In3GaPSb3 [R3m, no. 160], (11-20)-oriented surface, 4.4 Å thick layer; GGA-PBEsol; surface energy: 0.39 J/m²
VCu2 [P6/mmm, no. 191], (10-10)-oriented surface, 17.9 Å thick layer; rev-vdW-DF2 (remark: doubtful: it includes the strain energy of another functional's geometry); surface energy: 2.54 J/m²
HfZr3N2 [Amm2], (010) surface, 15.2 Å film; HSEsol (remark: doubtful: it includes the strain energy of another functional's geometry); surface energy: 2.40 J/m²
NbW4 [C2/m, no. 12], (110)-oriented surface, 8.5 Å thick layer; GGA-PBEsol; surface energy: 3.77 J/m²